Task: estimate the r²SCAN+rVV10 result for a top Mg atom (originally bonded to 5 Cl) carrying 2 acac (the surface has 2 Cl fewer) on MgCl2(10-14) slab (1.56 nm² surface cell).
Answer: Bader atomic charge of Mg 1.76 e, Σq_Bader over the ligands -1.78 e, outward displacement of the Mg atom 0.41 Å, smallest bond length linking the magnesium atom to the surface 2.49 Å and number of bonds anchoring the magnesium atom to the surface that remain 3